Calculated properties

HSE06 ΔSCF on r2SCAN+rVV10 geometries predicts that a C atom (in C2H5O; bonded to 3 H and C) of reacted EtOH (split into C2H5O (on Y) and H (on O)) on hydroxylated (111)-oriented slab of bixbyite Y2O3 with 3.1 bridged OH groups per nm² (adsorbate coverage of 0.52 per nm²) (remark: its lab check passed, but had no case like this; other products may be lower) has a core-level C 1s binding energy (from the vacuum level of the adsorbate-free surface, calibrated to one measured line) of 289.07 eV. ωB97X-D3(BJ) gives the gas-phase reaction Ru(cymene) + C6H5OH → RuH(OC6H5)(cymene) (second reactant: a molecular model of a phenolic hydroxyl; surface modeled: an oxidised carbon mask, or a resist; cymene: p-cymene) (remark: the new group bends back onto the metal, which a surface may not allow) a H-O distance (broken bond, in the product) of 2.51 Å, a H-O Mayer bond order (broken bond, in the product) of 0.00, a Ru-H distance (new bond in the product) of 1.59 Å, a Ru-H Mayer bond order (new bond in the product) of 0.90, a Ru-O distance (new bond in the product) of 2.13 Å and a Ru-O Mayer bond order (new bond in the product) of 0.55. r²SCAN predicts that a Ga atom (with a share of the trapped electrons; neighbours O at 1.87, 1.91 and 1.91 Å; nearest metal Ga at 2.49 Å; 1.65 Å from the defect) at an O vacancy holding one H (charge -1; as H on metal; the missing O was bonded to 3 Ga; nearest metals Ga at 1.4 Å, Ga at 1.7 Å, Ga at 2.1 Å, Ga at 3.1 Å and Ga at 3.5 Å) in non-crystalline Ga2O3 (remark: not checked against measurements; a learned potential made the glass; metals trap two of the electrons; without the cell's charged background, about 0.2 eV higher per unit of positive charge; with the core hole its sign may differ) has an initial-state Ga 1s binding-energy shift (relative to its element's mean in the defect-free film) of -0.27 eV and an initial-state Ga 1s binding-energy shift (relative to the same atom without the defect) of -0.13 eV. r2SCAN with HSE06 band edges predicts that Li substituting for Hf in ZrHfO4 (space group P21) (alloy with ordered site occupancies) (remark: a charge may not be stable; the host's gap may be too narrow; the carriers probably lie mostly on the host's atoms) has a transition level above valence band (+1/0) of 0.87 eV, a transition level below conduction band (+1/0) of 4.84 eV, a transition level above valence band (0/-1) of 1.07 eV and a transition level below conduction band (0/-1) of 4.64 eV. r2SCAN ΔSCF predicts that a pair made of a substitutional B dopant and a substitutional Ga dopant in diamond cubic Si (space group Fd-3m) (charge 0, atom: Si with 3 Si at 2.34 to 2.37 Å and 1 Ga at 2.41 Å, 2.4 Å from the defect) (remark: such values missed their lab check; the ground state's spin is unsure; HSE06 may give another structure; one k-point can split like atoms by about 0.3 eV; the frozen core may make Si's shifts 10 to 20% too large; less sure, as charge may have moved towards the hole) has a core-level Si 2p binding-energy shift (relative to the perfect crystal) of -0.54 eV and a final-state (screening) part of the Si 2p shift (relative to the perfect crystal) of -0.07 eV. optB86b-vdW on r2SCAN geometries gives a substitutional Zr dopant in Re (space group P63/mmc) (remark: not checked against measurements) a solution energy (against bulk Zr) of 1.01 eV. r2SCAN+rVV10 predicts that N adsorbed on clean Rh(100), coverage 13.9 nm⁻² (lateral cell area of 1.15 nm²) (remark: a rebuilt layer, which a real surface needn't reach; from a provisional projection; its electronic state is in doubt; r2SCAN+rVV10's magnetism here may be an artefact) has a mean ICOHP of the intact back bonds to Rh before the modification (surface Rh bonded to 1 N of the added atoms) of -1.19 eV and a mean ICOHP of the intact back bonds to Rh after the modification (surface Rh bonded to 1 N of the added atoms) of -1.00 eV. r²SCAN predicts that ZnSe (space group F-43m) doped with Cu to 1.4×10²¹ cm⁻³ (6.25% substitution of Zn) (periodic dopants in the neutral charge state, lattice vectors of the r2SCAN-relaxed undoped host, spin-orbit effects omitted) (remark: not checked against measurements) has a mean energy of the Cu d level in the valence band (above the valence band edge) of -0.37 eV, a bottom of the Cu d level in the valence band (above the valence band edge) of -0.59 eV, a top of the Cu d level in the valence band (above the valence band edge) of -0.050 eV, a filling of the Cu d level in the valence band of 89 % and a share on Cu of the Cu d level in the valence band of 45 %. HSE06 gives Ti on Si's site next to interstitial N in 4H-SiC (space group P63mc) (4H polytype, charge 0, spin 1/2, on the quasi-cubic site of Si, about Cs symmetry, nucleus: C with 4 Si at 1.85 to 1.90 Å, 3.93 Å from the atom with the most spin, mean of 2 alike) an isotropic ¹³C hyperfine coupling a of 12.7 MHz, an axial ¹³C hyperfine coupling b (A∥ = a + 2b) of 2.67 MHz, a net spin on the atom (in its Voronoi cell) of 0.024 electrons, a net s spin on the atom (in its PAW sphere) of 0.002 electrons and a net p spin on the atom (in its PAW sphere) of 0.013 electrons. r²SCAN gives an O atom (bonded to 2 In and 1 Ga; 2.49 Å from the defect) at interstitial H (charge -1; as H on metal; nearest metals In at 1.7 Å, Ga at 2.6 Å, In at 2.8 Å, In at 3.0 Å and In at 3.4 Å) in a-InGaO (In:Ga = 2:1) (remark: such values missed their lab check; a learned potential made the glass; usually not the lowest form at this charge; includes a lasting rearrangement of the glass) a quadrupole coupling C_Q of ¹⁷O of 6.27 MHz and a field-gradient asymmetry η of 0.16. HSE06 ΔSCF on r2SCAN geometries gives an O atom (neighbours Ga at 1.81 Å (which has 4 O), In at 2.10 Å (5 O), In at 2.16 Å (6 O)) in amorphous InGaZnO_x (In/Ga/Zn molar ratio 5/1/3) (quenched, defect-free, sample ID 5) (remark: not checked against measurements; a learned potential made the glass) a core-level O 1s binding-energy shift (relative to its element's mean in the defect-free film) of 0.19 eV. r2SCAN on HSE06 geometries gives a pair made of In substituting for Hf and Li at an interstitial site in m-HfO2 (charge +1, spin 1/2, about C1 symmetry, nucleus: In with 7 O at 2.11 to 2.46 Å and 1 Li at 2.36 Å, part of the defect, 4.44 Å from the atom with the most spin) (remark: the isotropic part lacks core polarization) an isotropic ¹¹⁵In hyperfine coupling a of -130 MHz and an axial ¹¹⁵In hyperfine coupling b (A∥ = a + 2b) of 5.74 MHz. r2SCAN+rVV10//rev-vdW-DF2 gives Si2Cl6 on the Si-terminated TiSi2(111) slab (Strukturbericht C54, initial Br adatom density 8.8 per nm²) (simulation cell of 1.36 nm² in the surface plane) (remark: the same calculation in rev-vdW-DF2 missed its lab check on clean surfaces; the surface itself rearranges; the layer rearranges into a lower form than its reference; the search may have missed a lower arrangement of the layer; may include a further rebuilding of the surface; the layer is metastable) an adsorption energy (negative if bound) of -0.41 eV and a change in adsorption energy from the clean surface (positive if weaker) of 0.09 eV. CCSD(T)//ωB97X-D3(BJ) predicts that the gas-phase formation of BBr2OC(CH3)(O) and HBr from BBr3 and CH3C(O)OH by protonolysis (remark: the same calculation in ωB97M-V missed its lab check on activation energies; its basis overbinds saddles with such heavy atoms, so the barrier is probably too low) has an activation enthalpy at 298 K (from separated reactants, singlet path) of -21.3 kJ/mol. PBEsol gives H on N's site in BN (space group F-43m) (neutral, H relaxed off the site) (remark: from a small supercell, whose images affect the defect strongly; rough, as a distortion around the defect is nearly unstable) a stretching force constant between H and B (the nearest B among the neighbors of H and of its starting site) of 27.8 eV/Å² and a stretching force constant between H and B (the 2nd to 4th nearest B among the neighbors of H and of its starting site) of 0.9 eV/Å². r²SCAN predicts that an O atom (neighbours Zn at 1.86 Å (which has 4 O), Zn at 1.95 Å (4 O), Zn at 1.99 Å (4 O), In at 2.45 Å (4 O); 3.61 Å from the defect) at an O vacancy with one H 2.1 Å away (charge -1; as H on metal; the missing O was bonded to 3 In; the metals nearest to the vacant site are In at 1.8 Å, In at 2.1 Å, In at 2.5 Å, In at 3.7 Å and In at 3.7 Å) in amorphous In-Ga-Zn oxide (In:Ga:Zn = 3:1:2) (remark: such values missed their lab check; a learned potential made the glass; the structure isn't a minimum in HSE06; it may ionize in a larger cell; metals trap two of the electrons, and in HSE06 such forms are almost never as stable as charge +1) has a quadrupole coupling C_Q of ¹⁷O of 1.69 MHz and a field-gradient asymmetry η of 0.68.